First-principles data

Within r2SCAN meta-GGA, 4H-SiC (P63mc) doped with 7.6×10²⁰ cm⁻³ Ga (1.56% of the C sublattice) (neutral dopants periodically arranged on hexagonal sites (4 Si neighbors, symmetry 3m), undoped lattice constants from r2SCAN, SOC omitted) (remark: not checked against measurements; another form is close in energy, and other methods may prefer it) is found to have a percentage contribution of gallium to the conduction band minimum (CBM) of 1.9 % and a conduction band edge spin splitting (minority minus majority) of 0.007 eV.